| Crystal | Space group | Case | Functional | Remark | Result |
|---|---|---|---|---|---|
| FeRh$_{4}$ZnSnPb | I-4m2 | - | DFT-HSE06 | - | density of states within about 0.4 eV of the Fermi energy 0.292 states/eV per atom; spin polarisation of the electronic states near the Fermi level -30.57 %; largest local spin magnetic moment μ$_{spin}$ 3.651 Bohr magnetons |
| VMoC | P3m1 | - | DFT-PBEsol | - | volume 11.4 A^3/atom |
| Cu3Au-type Pd$_{3}$Sn | - | substitutional Ca on the Sn site, 1-in-8 replacement | AM05 | doubtful: it includes the strain energy of another functional's geometry | substitution energy 0.22 eV |
| Co$_{3}$AgCu$_{2}$ | P3m1 | - | DFT-HSE06 | - | net magnetic moment μ 0.95 μ_B/atom |
| RuRh$_{3}$Al$_{8}$ | Immm | - | BEEF-vdW | - | density of states within about 0.4 eV of the Fermi energy 0.389 states/eV per atom |
| CsCuF$_{3}$ | I4/mcm | (100) face, 12.9 Å thick | BEEF-vdW | doubtful | density of states within about 0.2 eV of the Fermi energy 0.231 states/eV per atom |
| MoWOsTe$_{4}$ | P-1 | - | mBEEF | - | electron effective mass 0.75 m_e |
| In2GaSb3 | Imm2 | - | PET-OMat-S (machine-learned potential) | - | Debye temperature (elastic) 193.5 K |
| Li$_{2}$O | Fm-3m | substitutional Pd on the Li site, 1-in-32 replacement | DFT-PBEsol | - | substitution energy 5.26 eV |
| FeIr$_{3}$Ag$_{2}$Rh$_{10}$ | Pmm2 | closely spaced impurity pair | DFT-HSE06 | doubtful | total spin moment per cell 6.482 Bohr magnetons |
| La$_{2}$TiIr$_{4}$P$_{3}$ | P-4m2 | neutral Ar at an interstitial site, vs. pure elements, 30 atoms/cell | SG4 | doubtful: it includes the strain energy of another functional's geometry | formation energy E$_{f}$ 8.10 eV |
| PbGe4O9 | C2 | neutral Ge vacancy (site 1 of 3), 28-atom cell | r2SCAN+rVV10 | - | total spin moment per cell 0.074 Bohr magnetons; largest local spin magnetic moment μ$_{spin}$ 0.310 Bohr magnetons |
| Zr6O3N | R3 | - | BLYP | doubtful: it includes the strain energy of another functional's geometry | mixing energy relative to Zr$_{3}$O$_{2}$ and Zr$_{3}$N$_{2}$ in the R-3c structure -9.381 meV atom⁻¹ |
| PbSnSe2 | P2/m | P substituting for Se (site 4 of 4), 1 in 16 | DFT (LDA) | doubtful | substitution energy 1.08 eV |
| NaIn2GaI4 | P2/m | neutral I vacancy (next to 1 Ga, 3 In and 2 Na), 32-atom cell, from the pure elements | DFT-PBEsol | - | formation energy E$_{f}$ 2.76 eV |
| fcc Rh | - | substitutional Ni, 1-in-27 replacement | r2SCAN+rVV10 | - | substitution energy 0.37 eV |